(010)-oriented orthorhombic TlFeBr3 surface (Pnma), slab thickness = 3.8 Å by HSE06 (remark: doubtful: it includes the strain energy of another functional's geometry) → surface energy σ 0.03 J/m^2
(100)-oriented tetragonal WPtNi2 surface (I-4m2), slab thickness = 3.6 Å by EAM (force field) → surface energy σ 2.37 J/m^2
(100)-oriented tetragonal Ti3GaN surface (P4/mbm), slab thickness = 8.5 Å by PBEsol → surface energy σ 2.35 J/m^2
(110)-oriented cubic Cs2ScAgF6 surface (Fm-3m), slab thickness = 12.6 Å by HSE06 → surface energy σ 0.29 J/m^2
(100)-oriented tetragonal ScV2 surface (I4/mmm), slab thickness = 7.9 Å by MS1 (remark: doubtful: it includes the strain energy of another functional's geometry) → surface energy σ 2.10 J/m^2
(010)-oriented monoclinic La2CoAg surface (P2_1/m), slab thickness = 11.1 Å by HSE06 (remark: doubtful: it includes the strain energy of another functional's geometry) → surface energy σ 0.73 J/m^2
YZr2Ga (Cmcm), (110) surface, 8.3 Å film by HSE12s (remark: doubtful: it includes the strain energy of another functional's geometry) → surface energy σ 1.58 J/m^2
MnCoGa (I4mm), (110) surface, 4.2 Å film by HSEsol (remark: doubtful: it includes the strain energy of another functional's geometry) → surface energy σ 1.58 J/m^2
(110)-oriented monoclinic PtPdTe4 surface (C2/m), slab thickness = 11.9 Å by HISS (remark: doubtful: it includes the strain energy of another functional's geometry) → surface energy σ 0.63 J/m^2
(001)-oriented orthorhombic SrPd5Bi2 surface (Immm), slab thickness = 5.7 Å by MACE-MPA-0 (machine-learned potential) → surface energy σ 0.80 J/m^2
MgSc4PtCu2 (R-3m), (10-10) surface, 6.7 Å film by PET-OMat-S (machine-learned potential) → surface energy σ 1.21 J/m^2
(11-20)-oriented rhombohedral MgPbSe2 surface (R3m), slab thickness = 10.0 Å by r2SCAN → surface energy σ 0.37 J/m^2
(010)-oriented monoclinic Ta3WMo surface (C2/m), slab thickness = 4.5 Å by PBEsol → surface energy σ 2.99 J/m^2
(001)-oriented orthorhombic MgScGa surface (Pnma), slab thickness = 12.5 Å by PBEsol → surface energy σ 1.35 J/m^2
FeIr2Pd (R3m), (11-20) surface, 8.1 Å film by r2SCAN → surface energy σ 2.33 J/m^2
CoPt5 (P-62m), (10-10) surface, 16.4 Å film by WC (remark: doubtful: it includes the strain energy of another functional's geometry) → surface energy σ 2.41 J/m^2
(001)-oriented orthorhombic TaCo2B4 surface (Immm), slab thickness = 18.5 Å by r2SCAN → surface energy σ 2.79 J/m^2
BaSrRu2O6 (I-42m), (100) surface, 11.1 Å film by PBEsol (remark: doubtful) → surface energy σ 1.21 J/m^2
(010)-oriented orthorhombic ZrCoGe surface (Pnma), slab thickness = 5.8 Å by PBEsol → surface energy σ 2.29 J/m^2
(110)-oriented cubic MgRhNiIn surface (F-43m), slab thickness = 4.4 Å by PBEsol → surface energy σ 1.35 J/m^2
Y6C2NTe3 (C2/m), (010) surface, 11.3 Å film by LDA (remark: doubtful: it includes the strain energy of another functional's geometry) → surface energy σ 1.43 J/m^2
(0001)-oriented rhombohedral MgNi2Cu3 surface (R-3m), slab thickness = 18.8 Å by MACE-MPA-0 (machine-learned potential) → surface energy σ 1.03 J/m^2
(010)-oriented monoclinic Cs2In2As2O surface (C2/m), slab thickness = 10.8 Å by AM05 (remark: doubtful: it includes the strain energy of another functional's geometry) → surface energy σ 0.45 J/m^2
(10-11)-oriented monoclinic MgZr2 surface (C2/m), slab thickness = 13.7 Å by LDA (remark: doubtful: it includes the strain energy of another functional's geometry) → surface energy σ 1.41 J/m^2
(100)-oriented tetragonal BaGa3Al surface (I4mm), slab thickness = 11.4 Å by HSE06 (remark: doubtful: it includes the strain energy of another functional's geometry) → surface energy σ 0.76 J/m^2
(001)-oriented monoclinic HfTa6Mo2 surface (C2/m), slab thickness = 9.4 Å by r2SCAN+SOC (remark: doubtful: it includes the strain energy of another functional's geometry) → surface energy σ 2.78 J/m^2
(0001)-oriented hexagonal Ga3Bi surface (P6_3/mmc), slab thickness = 6.9 Å by LDA (remark: doubtful: it includes the strain energy of another functional's geometry) → surface energy σ 0.56 J/m^2
LuAgTe2 (P-3m1), (11-20) surface, 10.6 Å film by HSE06 → surface energy σ 0.50 J/m^2
(010)-oriented monoclinic ordered GaP0.75Sb0.25 surface (Cm), slab thickness = 5.9 Å by SevenNet-l3i5 (machine-learned potential) → surface energy σ 0.61 J/m^2
Zn2ZrF8 (C2/m), (001) surface, 12.8 Å film by SCAN+rVV10 (remark: doubtful: it includes the strain energy of another functional's geometry) → surface energy σ 0.28 J/m^2
(100)-oriented orthorhombic Ti2Co3Al surface (Cmmm), slab thickness = 8.2 Å by N12 (remark: doubtful: it includes the strain energy of another functional's geometry) → surface energy σ 2.20 J/m^2
(11-20)-oriented rhombohedral ordered Cd0.4Zn0.6Se surface (R3m), slab thickness = 4.1 Å by SOGGA (remark: doubtful: it includes the strain energy of another functional's geometry) → surface energy σ 0.29 J/m^2